{"formula": "alpha-Al2O3", "case": "magnesium-nitrogen pair (MgAl–NO), charge 0, spin 1, about C1 symmetry, nucleus: O with 4 Al at 1.86 to 1.99 Å, 2.58 Å from the atom with the most spin", "xc": "r²SCAN on HSE06 geometries", "¹⁷O NQCC [MHz]": 1.78, "spin density integrated over the atom's Voronoi cell [electrons]": 0.060}